Relaxed structures from a DFT study of the reaction OH* → O* + H* (ligand's decomposition on a metal; following H2O → OH* + H) on bare Ta(110)

They can include metastable forms and reference structures, such as a clean host or a free molecule. Learned potentials proposed many of the starting structures, and made any amorphous part.

A slab (HOTa64), relaxed in r2SCAN+rVV10 with the first 32 atoms held:
66
Lattice="11.4097 0 0 -3.8032 10.7572 0 0 0 22.5" pbc="T T F"
Ta 0.951 1.345 6
Ta 3.803 1.345 6
Ta 6.656 1.345 6
Ta 9.508 1.345 6
Ta 0 4.034 6
Ta 2.852 4.034 6
Ta 5.705 4.034 6
Ta 8.557 4.034 6
Ta -0.951 6.723 6
Ta 1.902 6.723 6
Ta 4.754 6.723 6
Ta 7.606 6.723 6
Ta -1.902 9.412 6
Ta 0.951 9.412 6
Ta 3.803 9.412 6
Ta 6.656 9.412 6
Ta 0 0 8.329
Ta 2.852 0 8.329
Ta 5.705 0 8.329
Ta 8.557 0 8.329
Ta -0.951 2.689 8.329
Ta 1.902 2.689 8.329
Ta 4.754 2.689 8.329
Ta 7.606 2.689 8.329
Ta -1.902 5.379 8.329
Ta 0.951 5.379 8.329
Ta 3.803 5.379 8.329
Ta 6.656 5.379 8.329
Ta -2.852 8.068 8.329
Ta 0 8.068 8.329
Ta 2.852 8.068 8.329
Ta 5.705 8.068 8.329
Ta 0.945 1.347 10.639
Ta 3.798 1.349 10.645
Ta 6.658 1.343 10.649
Ta 9.51 1.343 10.636
Ta 2.848 4.039 10.64
Ta 8.563 4.029 10.649
Ta -0.944 6.721 10.649
Ta 1.904 6.722 10.637
Ta 0.953 9.411 10.649
Ta -0.004 4.036 10.652
Ta 5.708 4.03 10.651
Ta 4.77 6.714 10.651
Ta 7.619 6.714 10.65
Ta -1.897 9.411 10.651
Ta 3.811 9.407 10.682
Ta 6.67 9.401 10.651
Ta 2.842 0.018 12.889
Ta 5.647 0.039 12.856
Ta 8.592 0.018 12.937
Ta 1.891 2.697 12.873
Ta 4.733 2.695 12.888
Ta 7.602 2.668 12.894
Ta 10.437 2.671 12.881
Ta -1.873 5.359 12.889
Ta 0.96 5.406 12.88
Ta 3.825 5.364 12.865
Ta 6.693 5.363 12.899
Ta -2.825 8.038 12.899
Ta 2.848 8.031 12.937
Ta 5.783 8.013 12.899
Ta 0.018 8.079 12.895
Ta -3.78 10.741 12.865
O 4.276 9.079 14.23
H 4.299 9.059 15.194

A slab (HOTa64), relaxed in r2SCAN+rVV10 with the first 32 atoms held:
66
Lattice="11.4097 0 0 -3.8032 10.7572 0 0 0 22.5" pbc="T T F"
Ta 0.951 1.345 6
Ta 3.803 1.345 6
Ta 6.656 1.345 6
Ta 9.508 1.345 6
Ta 0 4.034 6
Ta 2.852 4.034 6
Ta 5.705 4.034 6
Ta 8.557 4.034 6
Ta -0.951 6.723 6
Ta 1.902 6.723 6
Ta 4.754 6.723 6
Ta 7.606 6.723 6
Ta -1.902 9.412 6
Ta 0.951 9.412 6
Ta 3.803 9.412 6
Ta 6.656 9.412 6
Ta 0 0 8.329
Ta 2.852 0 8.329
Ta 5.705 0 8.329
Ta 8.557 0 8.329
Ta -0.951 2.689 8.329
Ta 1.902 2.689 8.329
Ta 4.754 2.689 8.329
Ta 7.606 2.689 8.329
Ta -1.902 5.379 8.329
Ta 0.951 5.379 8.329
Ta 3.803 5.379 8.329
Ta 6.656 5.379 8.329
Ta -2.852 8.068 8.329
Ta 0 8.068 8.329
Ta 2.852 8.068 8.329
Ta 5.705 8.068 8.329
Ta 0.944 1.346 10.648
Ta 9.506 1.347 10.636
Ta 3.79 1.354 10.649
Ta 2.848 4.04 10.648
Ta 8.562 4.029 10.64
Ta -0.944 6.722 10.64
Ta 1.899 6.724 10.636
Ta 4.753 6.725 10.648
Ta 7.613 6.719 10.645
Ta 6.653 9.414 10.648
Ta 6.641 1.353 10.651
Ta 0.003 4.031 10.653
Ta 5.701 4.037 10.651
Ta -1.906 9.415 10.651
Ta 0.937 9.423 10.651
Ta 3.796 9.418 10.681
Ta 2.827 0.031 12.899
Ta 8.564 0.04 12.938
Ta 5.631 0.051 12.901
Ta 1.877 2.707 12.887
Ta 4.717 2.704 12.898
Ta 7.584 2.702 12.867
Ta 10.452 2.663 12.881
Ta -1.89 5.372 12.874
Ta 0.972 5.393 12.881
Ta 3.81 5.402 12.893
Ta 6.677 5.372 12.887
Ta 2.818 8.049 12.937
Ta 5.762 8.027 12.856
Ta -2.84 8.05 12.887
Ta -0.02 8.084 12.867
Ta 7.587 10.742 12.893
O 3.341 9.74 14.23
H 3.313 9.759 15.194

A slab (HOTa64), relaxed in r2SCAN+rVV10 with the first 32 atoms held:
66
Lattice="11.4097 0 0 -3.8032 10.7572 0 0 0 22.5" pbc="T T F"
Ta 0.951 1.345 6
Ta 3.803 1.345 6
Ta 6.656 1.345 6
Ta 9.508 1.345 6
Ta 0 4.034 6
Ta 2.852 4.034 6
Ta 5.705 4.034 6
Ta 8.557 4.034 6
Ta -0.951 6.723 6
Ta 1.902 6.723 6
Ta 4.754 6.723 6
Ta 7.606 6.723 6
Ta -1.902 9.412 6
Ta 0.951 9.412 6
Ta 3.803 9.412 6
Ta 6.656 9.412 6
Ta 0 0 8.329
Ta 2.852 0 8.329
Ta 5.705 0 8.329
Ta 8.557 0 8.329
Ta -0.951 2.689 8.329
Ta 1.902 2.689 8.329
Ta 4.754 2.689 8.329
Ta 7.606 2.689 8.329
Ta -1.902 5.379 8.329
Ta 0.951 5.379 8.329
Ta 3.803 5.379 8.329
Ta 6.656 5.379 8.329
Ta -2.852 8.068 8.329
Ta 0 8.068 8.329
Ta 2.852 8.068 8.329
Ta 5.705 8.068 8.329
Ta 9.499 1.347 10.643
Ta -0.006 4.037 10.647
Ta 5.697 4.041 10.642
Ta 8.553 4.028 10.635
Ta -0.946 6.73 10.634
Ta 1.897 6.731 10.644
Ta 4.749 6.722 10.649
Ta 7.61 6.721 10.643
Ta -1.911 9.418 10.642
Ta 3.802 9.413 10.633
Ta 6.656 9.418 10.648
Ta 0.939 1.347 10.654
Ta 6.636 1.34 10.672
Ta 3.788 1.356 10.682
Ta 2.846 4.044 10.655
Ta 0.949 9.432 10.672
Ta 2.756 0.046 12.945
Ta 7.576 2.713 12.863
Ta 10.414 2.661 12.878
Ta 1.803 2.758 12.882
Ta 4.678 2.765 12.944
Ta -1.888 5.372 12.868
Ta 0.963 5.431 12.878
Ta 3.815 5.394 12.904
Ta 6.67 5.366 12.886
Ta 5.787 8.011 12.852
Ta -2.836 8.059 12.885
Ta -0.033 8.088 12.863
Ta 2.854 8.129 12.948
Ta 4.696 10.737 12.948
Ta 7.596 10.742 12.903
Ta 5.555 0.105 12.989
H 4.174 1.082 14.012
O 3.227 9.821 14.009

A slab (HOTa64), relaxed in r2SCAN+rVV10 with the first 32 atoms held:
66
Lattice="11.4097 0 0 -3.8032 10.7572 0 0 0 22.5" pbc="T T F"
Ta 0.951 1.345 6
Ta 3.803 1.345 6
Ta 6.656 1.345 6
Ta 9.508 1.345 6
Ta 0 4.034 6
Ta 2.852 4.034 6
Ta 5.705 4.034 6
Ta 8.557 4.034 6
Ta -0.951 6.723 6
Ta 1.902 6.723 6
Ta 4.754 6.723 6
Ta 7.606 6.723 6
Ta -1.902 9.412 6
Ta 0.951 9.412 6
Ta 3.803 9.412 6
Ta 6.656 9.412 6
Ta 0 0 8.329
Ta 2.852 0 8.329
Ta 5.705 0 8.329
Ta 8.557 0 8.329
Ta -0.951 2.689 8.329
Ta 1.902 2.689 8.329
Ta 4.754 2.689 8.329
Ta 7.606 2.689 8.329
Ta -1.902 5.379 8.329
Ta 0.951 5.379 8.329
Ta 3.803 5.379 8.329
Ta 6.656 5.379 8.329
Ta -2.852 8.068 8.329
Ta 0 8.068 8.329
Ta 2.852 8.068 8.329
Ta 5.705 8.068 8.329
Ta 0.941 1.349 10.648
Ta 9.495 1.346 10.648
Ta 0.003 4.029 10.642
Ta 5.697 4.049 10.639
Ta 8.558 4.025 10.636
Ta -0.942 6.715 10.637
Ta 1.901 6.732 10.645
Ta 4.749 6.726 10.649
Ta 7.61 6.719 10.645
Ta -1.913 9.414 10.648
Ta 3.795 9.421 10.636
Ta 3.788 1.358 10.678
Ta 6.63 1.356 10.668
Ta 2.845 4.044 10.652
Ta 0.942 9.434 10.672
Ta 6.652 9.415 10.658
Ta 2.728 0.02 12.913
Ta 8.459 0 12.946
Ta 1.852 2.71 12.896
Ta 7.56 2.727 12.877
Ta 10.438 2.672 12.873
Ta 4.684 2.81 12.916
Ta -1.878 5.331 12.877
Ta 0.974 5.394 12.872
Ta 3.825 5.415 12.901
Ta 6.686 5.373 12.886
Ta -2.793 8.017 12.879
Ta 5.802 8.024 12.884
Ta -0.007 8.081 12.858
Ta 7.565 10.735 12.928
Ta 5.513 0.145 12.975
Ta 2.831 8.151 12.96
O 3.153 9.845 14.002
H 6.095 9.764 13.95

A slab (HOTa64), relaxed in r2SCAN+rVV10 with the first 32 atoms held:
66
Lattice="11.4097 0 0 -3.8032 10.7572 0 0 0 22.5" pbc="T T F"
Ta 0.951 1.345 6
Ta 3.803 1.345 6
Ta 6.656 1.345 6
Ta 9.508 1.345 6
Ta 0 4.034 6
Ta 2.852 4.034 6
Ta 5.705 4.034 6
Ta 8.557 4.034 6
Ta -0.951 6.723 6
Ta 1.902 6.723 6
Ta 4.754 6.723 6
Ta 7.606 6.723 6
Ta -1.902 9.412 6
Ta 0.951 9.412 6
Ta 3.803 9.412 6
Ta 6.656 9.412 6
Ta 0 0 8.329
Ta 2.852 0 8.329
Ta 5.705 0 8.329
Ta 8.557 0 8.329
Ta -0.951 2.689 8.329
Ta 1.902 2.689 8.329
Ta 4.754 2.689 8.329
Ta 7.606 2.689 8.329
Ta -1.902 5.379 8.329
Ta 0.951 5.379 8.329
Ta 3.803 5.379 8.329
Ta 6.656 5.379 8.329
Ta -2.852 8.068 8.329
Ta 0 8.068 8.329
Ta 2.852 8.068 8.329
Ta 5.705 8.068 8.329
Ta 9.496 1.348 10.649
Ta 0.932 1.352 10.648
Ta -0.001 4.036 10.642
Ta 5.706 4.04 10.641
Ta 8.565 4.029 10.64
Ta -0.941 6.723 10.634
Ta 1.896 6.728 10.645
Ta 7.614 6.72 10.636
Ta -1.912 9.415 10.645
Ta 3.798 9.42 10.64
Ta 6.64 1.349 10.665
Ta 3.788 1.357 10.674
Ta 2.846 4.043 10.652
Ta 4.753 6.723 10.652
Ta 0.946 9.427 10.685
Ta 6.652 9.419 10.651
Ta 2.746 0.025 12.904
Ta 11.375 0 12.906
Ta 1.845 2.724 12.895
Ta 7.581 2.694 12.864
Ta 10.443 2.675 12.879
Ta 4.705 2.789 12.913
Ta -1.866 5.376 12.872
Ta 0.971 5.406 12.874
Ta 3.819 5.384 12.905
Ta 6.694 5.369 12.881
Ta -2.842 8.042 12.882
Ta 5.789 8.021 12.853
Ta -0.019 8.092 12.904
Ta 2.88 8.118 12.945
Ta 5.547 0.123 12.99
Ta 4.675 10.746 12.956
H 0.298 9.799 14.003
O 3.212 9.799 14.016
